Calculated properties

## dihafnium silicide (Hf2Si) (space group I4/mcm, No. 140), Nb atom occupying a Hf lattice site (NbHf), 1/16 substitution
MS1 results
remark: doubtful: it includes the strain energy of another functional's geometry
ΔE_sub: 0.15 eV

## Li2AgInCl6 (space group R3), neutral In interstitial, 30-atom cell, from the pure elements
DFT-r2SCAN results
E_form: 1.60 eV

## Pb3S3Se2Sn2 (space group Cm, No. 8), Sb atom occupying a Se lattice site (SbSe) (next to 6 Pb), 1/6 substitution
MACE-MPA-0 (machine-learned potential) results
ΔE_sub: 1.56 eV

## AlY2Zn (space group Fm-3m, No. 225), (1 1 0) slab, t_film = 12.6 Å
vdW-DF-C09 results
electron work function: 3.15 eV

## FeMnSi2 (space group P21, No. 4), (1 0 0) slab, t_film = 13.3 Å
DFT-PBEsol results
mean nearest-neighbour (NN) spacing: 2.275 Å
slab thickness between the outermost nuclei: 11.95 Å
minimum distance between any two atoms: 2.246 Å

## Al8Pt7Ru (space group Pm-3m, No. 221)
DFT-PBEsol results
V/N: 14.1 Å³/atom

## CdAs2 (space group P41212), (001) surface, 20.6 Å film
HISS results
calculated direct band gap: 2.012 eV

## Cd6CuInO8 (space group P-42m, No. 111)
DFT-r2SCAN results
electronic density of states near the Fermi level (within about 0.4 eV): 0.153 states/eV per atom
spin polarization ratio near the Fermi energy: -58.14 %
largest atomic spin magnetic moment: 0.433 Bohr magnetons

## Pt4S3Se4Te (space group P1, No. 1)
r2SCAN+D3(BJ) results
lattice constant a: 3.694 Å
cell length b: 6.393 Å
lattice parameter c: 11.19 Å

## NiV (space group P4/nmm, No. 129), (0 0 1) slab, t_film = 10.8 Å
WC results
net spin moment: 0.44 μ_B/atom

## Ge5SnTe6 (space group Pm, No. 6), neutral Ge vacancy (VGe) (site 1 of 3), 24-atom supercell, referenced to the pure elements
DFT-PBEsol results
remark: doubtful
E_form: 0.57 eV

## SrZn2Al5 (space group Immm)
r2SCAN+D4 results
formation energy: -0.16 eV atom⁻¹